DFT results

| formula | case | method | remark | result |
|---|---|---|---|---|
| the reaction CH2CN* + O* → CHCN* + OH* on Mo(110) | - | harmonic transition-state theory on optB88-vdW//rev-vdW-DF2 | the same calculation in rev-vdW-DF2 missed its lab check on barriers | lg(kf/s⁻¹) at 200 °C, site-normalised, unit coverages -4.3; lg(kf/s⁻¹) at 300 °C, site-normalised, unit coverages -1.3; lg(kf/s⁻¹) at 400 °C, site-normalised, unit coverages 0.9; log10 of the backward rate constant in site⁻¹ s⁻¹ at 300 °C and unit coverages 6.5 |
| CHCHC(C)O + O → CCHC(C)O + OH reaction with all species adsorbed on Ru(10-15) | - | harmonic transition-state theory on rev-vdW-DF2 | this method missed its lab check on barriers | lg(kf/s⁻¹) at 200 °C, site-normalised, unit coverages 0.2; lg(kf/s⁻¹) at 300 °C, site-normalised, unit coverages 2.5; lg(kf/s⁻¹) at 400 °C, site-normalised, unit coverages 4.1; log10 of the backward rate constant in site⁻¹ s⁻¹ at 300 °C and unit coverages 2.3 |
| reaction Rh(cod)(Cp)* + H* → Rh(cod)* + CpH* on Rh(211) | cod: 1,5-cyclooctadiene | harmonic transition-state theory on optB88-vdW//rev-vdW-DF2 | the same calculation in rev-vdW-DF2 missed its lab check on barriers; the saddle is only one stage's, and another may be higher; a lower path, on which other bonds change too, may exist; DFT didn't follow the whole path | lg(kf/s⁻¹) at 200 °C, site-normalised, unit coverages 3.4; lg(kf/s⁻¹) at 300 °C, site-normalised, unit coverages 5.1; lg(kf/s⁻¹) at 400 °C, site-normalised, unit coverages 6.3; log10 of the backward rate constant in site⁻¹ s⁻¹ at 300 °C and unit coverages -6.8 |
| dissociation of SiBr2* into SiBr* and Br* on Si-terminated hexagonal MoSi2(10-11) | - | harmonic transition-state theory on r2SCAN+rVV10//rev-vdW-DF2 | the same calculation in rev-vdW-DF2 missed its lab check on barriers | log10(kf/s⁻¹) at 200 °C 10.1; log10(kf/s⁻¹) at 300 °C 10.5; log10(kf/s⁻¹) at 400 °C 10.7; log10 of the probability of reaction per surface impingement from the gas at 300 °C 0.0 |